{"compound": "amorphous In-Ga-Zn-O (In:Ga:Zn = 1:1:2)", "system": "O atom (bonded to 2 In and 2 Zn; 3.79 Å from the defect) at interstitial H (charge -1; as a hydroxyl; nearest metals Zn at 2.4 Å, Zn at 2.5 Å, In at 2.7 Å, Zn at 2.8 Å and Zn at 3.3 Å)", "method": "HSE06 on r²SCAN geometries", "remark": "such values missed their lab check; a learned potential made the glass; metals trap two of the electrons, and in HSE06 such forms are almost never as stable as charge +1; includes a lasting rearrangement of the glass", "¹⁷O NMR quadrupolar coupling parameter C_Q [MHz]": 1.97}
{"compound": "amorphous In-Ga-Zn-O (In:Ga:Zn = 3:2:1)", "system": "O atom (bonded to 2 In and 1 Ga; 1.76 Å from the defect) at interstitial H (charge -1; as a hydroxyl; nearest metals In at 2.6 Å, In at 2.7 Å, In at 2.9 Å, In at 2.9 Å and Ga at 3.2 Å)", "method": "LAK on r²SCAN geometries", "remark": "such values missed their lab check; a learned potential made the glass; it may ionize in a larger cell; metals trap two of the electrons, and in HSE06 such forms are almost never as stable as charge +1", "¹⁷O NMR quadrupolar coupling parameter C_Q [MHz]": 4.59}